Computed values

crystal; symmetry; method; result
LaSc2Se4; Cmcm, #63; r2SCAN meta-GGA; "states at the Fermi level per eV per atom of its element (La 5d) 0.30; states at the Fermi level per eV per atom of its element (La 4f) 0.20; states at the Fermi level per eV per atom of its element (Sc 3d) 0.92; states at the Fermi level per eV per atom of its element (Se 4p) 0.042"
La3MgAg2; P4/mmm, #123; r2SCAN meta-GGA; volume 29.0 Å³/atom